First-principles data

compound	symmetry	case	method	remark	result	experimental value
B3 aluminium antimonide	-	(001) in-plane biaxial strain of -3.6%, no out-of-plane cell relaxation	hybrid DFT (HSE06)	-	calculated lowest direct band-gap energy E$_{dir}$ 2.834 eV; strain energy E$_{s}$ 33.33 meV/atom; avg. in-plane stress (+ = tension) -5.409 GPa	AlSb (F-43m): smallest direct gap 2.22 eV (single crystal, 300 K, p-type, electroreflectance)
ordered InP$_{0.8}$Sb$_{0.2}$	Imm2	(100) in-plane biaxial strain of -3.6%, no out-of-plane cell relaxation	MACE-MPA-0 (machine-learned potential)	without LO-TO splitting	maximum zone-center phonon frequency (no LO-TO splitting) 356 cm-1	-
SnCd$_{3}$Se$_{4}$	I$\bar{4}$2m	uniaxial [100] strain of -2%	hybrid DFT (HSE06)	without LO-TO splitting	maximum zone-center phonon frequency (no LO-TO splitting) 171 cm-1	-
Ga7As3Sb4	R3m	on the lattice of In7As3Sb4	r2SCAN0+SOC	doubtful: the k-mesh, or the interpolation on it, may be too coarse	calculated energy gap 0.38 eV	-
ordered CdGe$_{0.5}$Sn$_{1.5}$Se$_{3}$	C2/m	-	HISS	-	calculated energy gap 0.00 eV	-
Co2FeSi	Fm-3m	+0.75% biaxial strain in the (001) plane	hybrid DFT (HSE06)	without LO-TO splitting	maximum zone-center phonon frequency (no LO-TO splitting) 320 cm-1	-
In$_{2}$TaTi	P4/mmm	-	hybrid DFT (HSE06)	doubtful	mean magnitude of the group velocity on the Fermi surface 5.821 10⁵ m/s	-
CoS	P63/mmc	on the lattice of TaS	DFT-PBEsol	-	average DOS within approximately ±0.2 eV of the Fermi level 2.007 states/eV per atom; mean magnitude of the group velocity on the Fermi surface 1.668 10⁵ m/s; spin polarization ratio near the Fermi energy -50.97 %; largest local spin magnetic moment μ$_{spin}$ 1.328 Bohr magnetons	-